Calculated properties

| crystal | symmetry | system | theory | result |
|---|---|---|---|---|
| lutetium stannate | Fd-3m, No. 227 | Sn 3d, reference: white tin, in space group 141 | DFT (r2SCAN) | binding energy relative to the valence band maximum 484.12 eV; core-level binding energy shift -0.78 eV; initial-state contribution to the core-level shift -2.61 eV; screening contribution to the core-level shift 1.83 eV |
| cubic zirconium vanadate | Pa-3, No. 205 | Zr 3d5/2 | hybrid DFT (HSE06) | binding energy relative to the valence band maximum 177.88 eV |
| monocalcium aluminate | P2<sub>1</sub>/m, No. 11 | Ca 2p3/2 | hybrid DFT (HSE06) | binding energy relative to the valence band maximum 342.92 eV |
| CdZn<sub>3</sub>Se<sub>4</sub> | P-43m, No. 215 | Cd 3d, reference: cadmium, in space group 194 | DFT (r2SCAN) | binding energy relative to the valence band maximum 404.25 eV; core-level binding energy shift -0.95 eV; initial-state contribution to the core-level shift -1.94 eV; screening contribution to the core-level shift 0.99 eV |